[DFT-PBEsol] niobium dioxide (NbO₂) (C2/m, no. 12): E_f = -2.64 eV atom⁻¹ [experiment: NbO2 (I41/a): formation enthalpy -796.2 kJ/mol (298 K)]
[revPBE] Ge2 O6 Sn1 Ti1 (Pmm2, no. 25) (remark: doubtful: it includes the strain energy of another functional's geometry): E_f = -1.52 eV atom⁻¹
[revPBE+D3(BJ)] Lu4O3Se3 (Cm) (remark: doubtful: it includes the strain energy of another functional's geometry): E_f = -2.65 eV atom⁻¹
[r2SCAN+rVV10] Hf1 O6 Sr2 Ta1 (I4/m, no. 87) (remark: doubtful: it includes the strain energy of another functional's geometry): E_f = -3.48 eV atom⁻¹
[PBEsol+D3(BJ)] Bi1 Ca1 K1 (P4/nmm, no. 129): E_f = -0.72 eV atom⁻¹
[MACE-MPA-0+D3(BJ) (machine-learned potential)] antimony trisulfide (Sb₂S₃) (Pnma, no. 62): E_f = -0.39 eV atom⁻¹ [experiment: formation enthalpy -36 kcal/mol (298 K)]
[DFT-PBE] Sn2CGe (R3m): E_f = 0.65 eV atom⁻¹
[DFT-PBEsol] Ag4 As1 Bi1 Sr1 (R3m, no. 160): E_f = -0.26 eV atom⁻¹
[DFT-PBEsol] Hg2 Pb1 Se2 Te1 (Immm, no. 71): E_f = -0.19 eV atom⁻¹
[DFT-r2SCAN] B1 Fe1 N2 (P-6m2, no. 187) (remark: doubtful: it includes the strain energy of another functional's geometry): E_f = 0.16 eV atom⁻¹
[PBE+D3(BJ)] Mo3 Re1 S8 (Pmm2, no. 25): E_f = -0.87 eV atom⁻¹
[revPBE] As2 Fe1 Ga1 O6 (R3, no. 146) (remark: doubtful: it includes the strain energy of another functional's geometry): E_f = -1.11 eV atom⁻¹
[DFT-PBE] Lu1 S2 (P4/nmm, no. 129) (remark: doubtful: it includes the strain energy of another functional's geometry): E_f = -1.57 eV atom⁻¹
[PET-MAD-S 1.6 (machine-learned potential)] N2 Ta1 V1 (P-6m2, no. 187), P-6m2 order with 33% unlike pairs: E_f = -1.10 eV atom⁻¹
[PBE+U] B1 F5 Ni1 (P4/n, no. 85): E_f = -2.79 eV atom⁻¹
[PET-MAD-S 1.6 (machine-learned potential)] As1 Li2 P1 Pb1 (P4mm, no. 99): E_f = -0.15 eV atom⁻¹
[DFT-PBEsol] Ba2 La1 O6 Sb1 (C2/m, no. 12) (remark: doubtful: it includes the strain energy of another functional's geometry): E_f = -2.74 eV atom⁻¹
[PBE+D4] Ga6P2AsSb3 (Pmm2): E_f = -0.19 eV atom⁻¹
[DFT-PBE] TiVSiGe (Pmm2) (remark: doubtful: it includes the strain energy of another functional's geometry): E_f = -0.34 eV atom⁻¹
[DFT-PBE] C3 Hf1 Ta1 V1 (P3m1, no. 156): E_f = -0.67 eV atom⁻¹
[PET-OMat-S (machine-learned potential)] C1 Na6 Te1 (P-6m2, no. 187): E_f = 0.17 eV atom⁻¹
[SevenNet-0 (machine-learned potential)] Co3 Ge1 Ir1 Si1 (Pm, no. 6): E_f = -0.31 eV atom⁻¹
[AM05] ordered Ta₀.₅Nb₀.₅P (Imm2, no. 44) (remark: doubtful: it includes the strain energy of another functional's geometry): E_f = -1.06 eV atom⁻¹
[DFT-PBEsol] Ba2 Nb2 O7 (Cmc2₁, no. 36): E_f = -3.04 eV atom⁻¹
[MACE-MPA-0 (machine-learned potential)] ordered In₀.₅Ga₀.₅O (P6₃/mmc, no. 194): E_f = -1.51 eV atom⁻¹
[DFT-PBE] As3 Sr4 (I-43d, no. 220): E_f = -1.08 eV atom⁻¹
[DFT-r2SCAN] TiPdTe2S2 (P2/m): E_f = -0.64 eV atom⁻¹
[r2SCAN+rVV10] Mo2S3Te (Imm2) (remark: doubtful: it includes the strain energy of another functional's geometry): E_f = -0.83 eV atom⁻¹
[DFT-PBEsol] Ga5 Li18 Si3 (P3m1, no. 156) (remark: doubtful: it includes the strain energy of another functional's geometry): E_f = -0.24 eV atom⁻¹
[SevenNet-l3i5 (machine-learned potential)] nickel selenide (NiSe) (R3m, no. 160) (remark: doubtful: it includes the strain energy of another functional's geometry): E_f = -0.30 eV atom⁻¹ [experiment: NiSe (phase not stated): formation enthalpy -14.1 kcal/mol (298 K)]
[PBE+U] Na3Tl2CoO4 (Pmn21): E_f = -1.29 eV atom⁻¹
[SevenNet-0 (machine-learned potential)] Ca3 O8 P1 Sb1 (R3m, no. 160): E_f = -2.46 eV atom⁻¹